tetragonal CrPaSi2O8 [I-4m2]
functional: r²SCAN+U
effective mass of electrons: 8.00 mₑ

hexagonal ScCu2Zn9 [P6/mmm]
functional: DFT (r2SCAN)
mean Bader effective charge QB of Sc: 1.36 e
mean Bader effective charge QB of Cu: -0.31 e
mean Bader effective charge QB of Zn: -0.08 e

NiPdAu [Cmcm]
functional: DFT (r2SCAN)
E_form: 0.00 eV atom⁻¹

cubic Ba2InReO6 [Fm-3m]
functional: DFT (r2SCAN)
unsigned on-site spin magnetic moment (Re, w/ SOC): 0.91 Bohr magnetons
total spin moment (SOC included): 1.94 μB per formula unit